DFT results

Compound; Case; Functional; Remark; Result
the gas-phase reaction TaEt5 + H2O → TaEt4(OH) + C2H6; -; ωB97M(2)//PBE0-D3(BJ); not checked against measurements; reaction enthalpy change, ΔH_rxn (298 K) -170.2 kJ mol⁻¹
gas-phase reaction SiH2Cl2 + CH3CH(CH3)OH → SiH2ClOCH(CH3)2 + HCl; -; PW6B95-D3(BJ)//ωB97X-D3(BJ); -; enthalpy change from reactants to products at 298 K -15.4 kJ mol⁻¹
gas-phase reaction SiH3N(C(CH3)(NCH(CH3)2))(CH(CH3)2) → SiH3N(C(CH3)(NCH(CH3)2))(CHCH3) + CH3; -; ωB97M(2)//PBE0-D3(BJ); not checked against measurements; molar enthalpy of reaction at 298 K 327.2 kJ mol⁻¹
gas-phase reaction Al(EtCp)Cl2 → Al(CH3)Cl2 + cyclo[C(CH2)CHCHCHCH]; -; ωB97M-V//PBE0-D3(BJ); not checked against measurements; molar enthalpy of reaction at 298 K 161.4 kJ mol⁻¹
gas-phase reaction Si(CH3)3(OC(CH3)(CHC(CH3)(O))) → Si(CH3)(OC(CH3)(CHC(CH3)(O))) + C2H6; -; r²SCAN-D4//PBE0-D3(BJ); not checked against measurements; molar enthalpy of reaction at 298 K 150.5 kJ mol⁻¹
the gas-phase reaction cyclo[C(CH3)(SiI3)CHCHCHCH] → cyclo[C(CH3)(SiI2)CHCHCHCH] + I; -; ωB97M(2)//PBE0-D3(BJ); not checked against measurements; molar enthalpy of reaction at 298 K 296.3 kJ mol⁻¹
the gas-phase reaction Si(nBu)Cl3 → SiHCl3 + C4H8; C4H8: 1-butene; CCSD(T)//PBE0-D3(BJ); not checked against measurements; reaction enthalpy change, ΔH_rxn (298 K) 136.2 kJ mol⁻¹
bimolecular gas-phase abstraction step SiCl3 + RhCl3 → SiCl4 + RhCl2; -; CCSD(T)//ωB97X-D3(BJ); "the same calculation in ωB97M-V missed its lab check on transition metals' reaction enthalpies; a ground state's spin is unsure; a large T1 diagnostic"; enthalpy change from reactants to products at 298 K -256.7 kJ mol⁻¹
gas-phase reaction Si(CH3)3(N(CH3)2) + Si(NH2)4 → Si(CH3)3(NHSi(NH2)3) + HN(CH3)2; "second reactant: a molecular model of an amino group; surface modeled: silicon nitride"; PBE0-D3(BJ)//ωB97X-D3(BJ); not checked against measurements; enthalpy change from reactants to products at 298 K -15.2 kJ mol⁻¹
gas-phase insertion reaction of SiF2 with TiI4 giving Ti(SiF2I)I3; -; PBE0-D3(BJ)//ωB97X-D3(BJ); "the same calculation in ωB97M-V missed its lab check on transition metals' reaction enthalpies; the bond is only partly broken in the product"; enthalpy change from reactants to products at 298 K -67.4 kJ mol⁻¹
gas-phase ligand exchange Ir(acac)(CO)2 + AlH(CH3)2 → IrH(CO)2 + Al(acac)(CH3)2; acac: acetylacetonate; r²SCAN-D4//ωB97X-D3(BJ); not checked against measurements; enthalpy change from reactants to products at 298 K -71.1 kJ mol⁻¹
the gas-phase reaction ZrI4 → ZrI3 + I; -; CCSD(T)//PBE0-D3(BJ); not checked against measurements; molar enthalpy of reaction at 298 K 330.3 kJ mol⁻¹
gas-phase reaction Al(N(CH3)2)F2 → Al(N(CH3)2)F + F; -; rev-vdW-DF2//PBE0-D3(BJ); not checked against measurements; molar enthalpy of reaction at 298 K 655.0 kJ mol⁻¹
gas-phase reaction WO2Br2 → WO2Br + Br; -; r²SCAN-D4//PBE0-D3(BJ); not checked against measurements; molar enthalpy of reaction at 298 K 392.7 kJ mol⁻¹
the gas-phase reaction TiI4 + H2S → TiI3(SH) + HI; -; r²SCAN-D4//PBE0-D3(BJ); not checked against measurements; reaction enthalpy change, ΔH_rxn (298 K) 45.2 kJ mol⁻¹
gas-phase reaction WO2(OiPr)2 → WO2(OH)(OiPr) + propene; -; PBE0-D3(BJ); not checked against measurements; "reaction enthalpy change, ΔH_rxn (298 K) 83.6 kJ mol⁻¹; entropy of reaction at 298 K and 1 bar 186 J/(mol K)"
gas-phase reaction Sn(iPr)(NMe2)3 + NH3 → Sn(iPr)(NH2)(NMe2)2 + HNMe2; -; PBE0-D3(BJ); not checked against measurements; "reaction enthalpy change, ΔH_rxn (298 K) 2.1 kJ mol⁻¹; entropy of reaction at 298 K and 1 bar 35 J/(mol K)"
gas-phase reaction GaMe2(iBu) → GaHMe2 + Me2C=CH2; -; CCSD(T)//PBE0-D3(BJ); not checked against measurements; reaction enthalpy change, ΔH_rxn (298 K) 96.5 kJ mol⁻¹
gas-phase reaction TiCl4 + HI → TiCl3I + HCl; -; CCSD(T)//ωB97X-D3(BJ); the same calculation in ωB97M-V missed its lab check on transition metals' reaction enthalpies; enthalpy change from reactants to products at 298 K 4.0 kJ mol⁻¹
addition WO2Cl2(g) + N2H4(g) → WO(NH2NH)(OH)Cl2(g); -; PBE0-D3(BJ)//ωB97X-D3(BJ); not checked against measurements; enthalpy change from reactants to products at 298 K -68.4 kJ mol⁻¹
gas-phase reaction ZnCl2 + H2S → ZnCl(SH) + HCl; -; ωB97M-V//PBE0-D3(BJ); not checked against measurements; "reaction enthalpy change, ΔH_rxn (298 K) 30.8 kJ mol⁻¹; G(products) − G(reactants) at 298 K and 1 bar 28 kJ mol⁻¹; G(products) − G(reactants) at 500 K and 1 bar 25 kJ mol⁻¹; G(products) − G(reactants) at 700 K and 1 bar 23 kJ mol⁻¹"
the gas-phase reaction Si(CH3)3(OCH(CH2N(CH3)2)(CH3)) → CH3N(CH3)CH2C(CH3)O + SiH(CH3)3; -; r²SCAN+rVV10//PBE0-D3(BJ); not checked against measurements; molar enthalpy of reaction at 298 K 162.0 kJ mol⁻¹
the gas-phase reaction Si2Cl6 + HF → SiFCl3 + SiHCl3; -; ωB97M-V//PBE0-D3(BJ); not checked against measurements; "reaction enthalpy change, ΔH_rxn (298 K) -144.7 kJ mol⁻¹; G(products) − G(reactants) at 298 K and 1 bar -153 kJ mol⁻¹; G(products) − G(reactants) at 500 K and 1 bar -161 kJ mol⁻¹; G(products) − G(reactants) at 700 K and 1 bar -169 kJ mol⁻¹"
gas-phase reaction Ti(NMe2)3(OEt) → Ti(NMe2)3(OH) + C2H4; -; r²SCAN-D4//PBE0-D3(BJ); not checked against measurements; reaction enthalpy change, ΔH_rxn (298 K) 72.6 kJ mol⁻¹
gas-phase reaction TiHCl3 → TiCl2 + HCl; -; PBE0-D3(BJ); not checked against measurements; "reaction enthalpy change, ΔH_rxn (298 K) 209.7 kJ mol⁻¹; entropy of reaction at 298 K and 1 bar 153 J/(mol K)"
H + IrCl(CO)3 → HCl + Ir(CO)3 (abstraction, gas phase); -; r²SCAN-D4//ωB97X-D3(BJ); "the same calculation in ωB97M-V missed its lab check on transition metals' reaction enthalpies; strong spin-orbit coupling is left out"; enthalpy change from reactants to products at 298 K -49.0 kJ mol⁻¹
reaction RhCl(CO)2(g) + SiH3N(CH3)2(g) → Rh(N(CH3)2)(CO)2(g) + SiH3Cl(g) (ligand exchange); -; ωB97M-V//ωB97X-D3(BJ); not checked against measurements; "enthalpy change from reactants to products at 298 K 34.3 kJ mol⁻¹; Gibbs free energy of the products relative to the reactants at 100 °C and 1 bar 42.3 kJ mol⁻¹; Gibbs free energy of the products relative to the reactants at 200 °C and 1 bar 44.7 kJ mol⁻¹; Gibbs free energy of the products relative to the reactants at 300 °C and 1 bar 47.3 kJ mol⁻¹; Gibbs free energy of the products relative to the reactants at 400 °C and 1 bar 49.9 kJ mol⁻¹"
gas-phase reaction Se(NiPr2)2 → Se(NHiPr)(NiPr2) + propene; -; PBE0-D3(BJ); not checked against measurements; "reaction enthalpy change, ΔH_rxn (298 K) 66.3 kJ mol⁻¹; entropy of reaction at 298 K and 1 bar 193 J/(mol K)"
the gas-phase silylation RhH(CO)4 + Si2H6 → Rh(SiH3)(CO)4 + SiH4; -; PW6B95-D3(BJ)//ωB97X-D3(BJ); not checked against measurements; enthalpy change from reactants to products at 298 K -42.6 kJ mol⁻¹
gas-phase reaction MoCpEt(CO)3 → MoCpH(CO)3 + C2H4; -; ωB97M-V//PBE0-D3(BJ); not checked against measurements; "reaction enthalpy change, ΔH_rxn (298 K) 46.7 kJ mol⁻¹; G(products) − G(reactants) at 298 K and 1 bar -5 kJ mol⁻¹; G(products) − G(reactants) at 500 K and 1 bar -40 kJ mol⁻¹; G(products) − G(reactants) at 700 K and 1 bar -75 kJ mol⁻¹"
the gas-phase ligand exchange Ru(C2H5)Cp(CO)2 + Al(CH3)2Cl → RuCpCl(CO)2 + Al(C2H5)(CH3)2; -; PBE0-D3(BJ)//ωB97X-D3(BJ); not checked against measurements; enthalpy change from reactants to products at 298 K 89.8 kJ mol⁻¹
the gas-phase silylation Rh(CH2CHCHCH2)Cp + SiH4 → Rh(CH2CHCHCH2)(SiH3) + CpH; -; ωB97M-V//ωB97X-D3(BJ); not checked against measurements; "enthalpy change from reactants to products at 298 K 183.8 kJ mol⁻¹; Gibbs free energy of the products relative to the reactants at 100 °C and 1 bar 164.7 kJ mol⁻¹; Gibbs free energy of the products relative to the reactants at 200 °C and 1 bar 159.4 kJ mol⁻¹; Gibbs free energy of the products relative to the reactants at 300 °C and 1 bar 154.0 kJ mol⁻¹; Gibbs free energy of the products relative to the reactants at 400 °C and 1 bar 148.5 kJ mol⁻¹"